With DFT (r2SCAN), we obtain for PdPtGe2 [P2_1/m, monoclinic] a crystallographic density D_x of 11.37 g/cm3, an energy above the lowest-energy combination of other phases of -9 meV/atom, an E_coh of 4.85 eV/atom and an electronic DOS g(E_F) of 0.26 per eV per atom.
Calculations on a (201)-oriented surface of Nb2V2C3 [C2/m, monoclinic] with DFT (r2SCAN) yield a surface formation energy of 2.3 J/m^2.
With r2SCAN+rVV10, we obtain for ScRhTe [F-43m, cubic] a magnetic moment of 0.0 μ_B/atom.
With r2SCAN's bands fitted to HSE06's (with spin-orbit coupling), we obtain for antimony sulfide [Pnma, orthorhombic] an E_g used (HSE06+SOC) of 1.59 eV.